Computed values

Ti3CoS6 (P-31c) / DFT-r2SCAN / bulk elastic modulus 71 GPa